Computed values

| Formula | Space group | Case | Functional | Remark | Result |
|---|---|---|---|---|---|
| thermal (plasma-free) ALD of Rh on Rh(111), Rh(acac)(CO)2 + HCHO chemistry | - | doses: 10 Pa for 2 s then 100 Pa for 10 s, with 5 s purges, acac: acetylacetonate | a mean-field microkinetic model on r2SCAN+rVV10//rev-vdW-DF2 (worse than guessing on published processes) | this model missed its lab check; the model has no sink for the precursor's carbon, so any that stays limits growth; saturation is unsure, as dense layers rebuild the surface; the slab's lower magnetic state isn't used; no growth of Rh, with solid C favoured; that may be false, as this functional puts deposition too far uphill | net Rh atom uptake per ALD cycle at 100 °C 0.00 atoms/nm²; net Rh atom uptake per ALD cycle at 200 °C 0.050 atoms/nm² |
| amorphous InGaZnO_x (In/Ga/Zn molar ratio 1/1/2) | - | Zn atom (bonded to 4 O; 3.17 Å from the defect) at interstitial H (charge -1; as H on metal; nearest metals Zn at 1.7 Å, In at 1.9 Å, Zn at 3.2 Å, Ga at 3.3 Å and Ga at 3.3 Å) | LAK on r2SCAN geometries | such values missed their lab check; a learned potential made the glass; usually not the lowest form at this charge | ⁶⁷Zn NMR quadrupolar coupling parameter C_Q 31.8 MHz |
| vacant Ga site with added H near the interface between amorphous HfO2 and the amorphous InGa3Zn2O8 beneath it | - | 3.0 Å into the amorphous InGa3Zn2O8 from interface 1 | r2SCAN | one site in one model; includes a wider rearrangement of the stack; not checked against measurements | E_b(H) at constant q = 0 (vs. free H atom, E_b > 0 means bound) 3.77 eV; E_b(H) at constant q = -1 (vs. free H atom, E_b > 0 means bound) 3.73 eV; binding energy with respect to atomic H (positive = exothermic binding) at E_F = E_C of amorphous InGa3Zn2O8 3.90 eV |
| W(110) (clean surface) | - | reaction AlMe3 → AlMe2* + Me* (AlMe3 = trimethylaluminium) at a full inhibitor layer of (dimethylamino)trimethylsilane (bound by SiMe3(NMe2) → SiC5H14N* + ½ H2; 2.0 per nm²), 1.48 nm² cell | optB88-vdW//r2SCAN+rVV10 | not checked against measurements | ΔE_rxn (separated reactants → adsorbed products) -1.28 eV |
| the reaction CH2CHCCH* → CHCHCCH* + H* on Co/Si-terminated CoSi2(110) | - | - | harmonic transition-state theory on r2SCAN+rVV10//rev-vdW-DF2 | the same calculation in rev-vdW-DF2 missed its lab check on barriers | log10 of the forward rate constant in s⁻¹ at 200 °C 7.6; log10 of the forward rate constant in s⁻¹ at 300 °C 8.5; log10 of the forward rate constant in s⁻¹ at 400 °C 9.2; log₁₀(k_−1/s⁻¹), reverse step, per site with θ = 1 for each reacting adsorbate, T = 300 °C 5.2; reactive sticking coefficient at 300 °C (log10) 0.0 |
| fluorine–yttrium neutral-atom pair in isolation | - | lowest electronic state found, spin-unrestricted | scalar-relativistic r2SCAN | - | total spin squared ⟨S²⟩ at an interatomic distance of 0.45 Å 1.00; total spin squared ⟨S²⟩ at an interatomic distance of 0.5 Å 1.01; total spin squared ⟨S²⟩ at an interatomic distance of 0.6 Å 1.01; total spin squared ⟨S²⟩ at an interatomic distance of 0.7 Å 1.01; total spin squared ⟨S²⟩ at an interatomic distance of 0.8 Å 2.00; total spin squared ⟨S²⟩ at an interatomic distance of 0.9 Å 2.00 |
| (10-10)-cut slab of B4 (wurtzite, P63mc) GaN with 3 cationic layers and vacuum on both sides | - | bare | r2SCAN+rVV10 | not checked against measurements | surface stress component parallel to the 3.19 Å lattice vector (positive = tensile) -1.96 N/m; surface stress τ transverse to the 3.19 Å unit-cell edge (τ > 0 tensile) -1.29 N/m; shear surface stress along the 3.19 Å cell edge (absolute value) 0.00 N/m |
| interstitial O solute at the asymmetric 53° boundary with planes (12 -10 -2 3) and (-4 -6 10 13) in hcp Ru | - | site ranked 2 of 161 from the most stable by a learned potential, 0.77 solute atoms per nm² | r2SCAN + Landauer transport | this method missed its lab check on pure metals' clean boundaries | solute-induced increase in specific grain boundary resistance 0.015 fΩ m²; AR 0.802 fΩ m²; mean grain-boundary reflection probability for electrons from the (12 -10 -2 3) grain 52.4 %; mean grain-boundary reflection probability for electrons from the (-4 -6 10 13) grain 59.5 %; areal Landauer conductance 0.6979 ×10¹⁵ S/m² |
| an isolated pair of neutral Al and Cr atoms | - | lowest electronic state found, positive if the Cr end is positive | scalar-relativistic r2SCAN | - | μ(R = 1 Å) 2.92 D; μ(R = 1.1 Å) 3.45 D; μ(R = 1.2 Å) 3.62 D; μ(R = 1.3 Å) 3.20 D; μ(R = 1.4 Å) 2.85 D; μ(R = 1.5 Å) 2.90 D |
| gas-phase reaction MgCp(SH) → MgCp + SH | - | - | PBE0-D3(BJ) | - | Mg-S internuclear distance to the outgoing ligand in the undissociated reactant 2.295 Å; total Mayer-Wiberg bond order to the leaving ligand 0.54; relaxed force constant of the breaking bond 159 N/m; Q_Bader(L), L = leaving ligand, reactant geometry -0.81 e; ΔE_elec for dissociation into unrelaxed fragments 355 kJ mol⁻¹ |
| antipolar Pbca ZrO2 co-doped with 6.25% Sc on the cation sublattice and 3.12% F on the anion sublattice | - | stress-free, one quasi-random Zr30Sc2O62F2 cell | r2SCAN | not checked against measurements | shortest pseudocubic lattice parameter 5.043 Å; length of the middle pseudocubic axis 5.102 Å; longest cell edge in the pseudocubic setting 5.265 Å |
| monoclinic ordered Sc0.125Al0.875N | Cm, monoclinic | Al-site Cr (CrAl), an ordered alloy, on the 2a site with 4 N neighbours at a mean 1.91 Å | HSE06 | - | minimum Cr–N interatomic distance in charge state -1 2.07 Å; chromium displacement from the lattice site in the -1 charge state 0.07 Å; minimum Cr–N interatomic distance in charge state -2 2.13 Å; chromium displacement from the lattice site in the -2 charge state 0.14 Å |
| amorphous InGaZnO4 of low density (5.24 g/cm³) | - | In atom (bonded to 5 O at 2.03 to 2.42 Å), defect-free, quenched sample 2 | r2SCAN | such values missed their lab check, which had only other elements; a learned potential made the glass | ¹¹⁵In NMR quadrupolar coupling parameter C_Q -319 MHz; η (EFG) 0.65 |
| amorphous In3GaZn2O8 capped with amorphous Al2O3 | - | O atom (bonded to 1 H at 0.97 Å, 1 Al at 1.96 Å and 2 In at 2.19 to 2.46 Å; bonded to the added H; 0.5 Å into the amorphous Al2O3 from the interface) at interstitial H (charge +1; 1.2 Å into the amorphous Al2O3 from the interface) in a stack | PBEsol ΔSCF on HSE06 geometries | atoms' shifts narrowly missed their lab check; one small model of the interface; includes a wider rearrangement of the stack; includes this model's interface dipole | O 1s BE shift (reference: mean peak position inside the amorphous In3GaZn2O8, defect absent) 1.90 eV; initial-state term of the O 1s XPS chemical shift, measured from the mean peak position within the amorphous In3GaZn2O8 layer of the model without the defect 0.83 eV; O 1s binding energy shift arising from final-state effects, relative to the average line inside the amorphous In3GaZn2O8 in the absence of the defect 1.07 eV |
| one Ru atom on free-standing pristine monolayer h-BN, at 2% biaxial tension | - | - | rev-vdW-DF2 on r2SCAN+rVV10 geometries | the same calculation in r2SCAN+rVV10 missed its lab check | E_b at the lowest-energy site, relative to the free atom (positive = bound) 1.33 eV; energy at the top of the pass-through barrier, relative to the atom far from the sheet 3.70 eV |
| wurtzite AlN | P63mc | As on Al's site, charge -2, As relaxed off the site | r2SCAN | - | arsenic–nitrogen separation (2 closest N atoms neighbouring As or its initial position) 2.01 Å; k_stretch(As–N) for the 2 nearest N neighbouring As or its starting site 7.2 eV/Å²; arsenic–nitrogen separation (3rd closest N atom neighbouring As or its initial position) 2.50 Å; stretching constant k(As–N) for the 3rd nearest N among atoms neighboring As or its starting site 1.2 eV/Å²; arsenic–nitrogen separation for the 4th closest N in the combined coordination environment of As and its unrelaxed site 2.85 Å; k_stretch(As–N) for the 4th closest N to As among those adjacent to it or to its initial site 2.4 eV/Å² |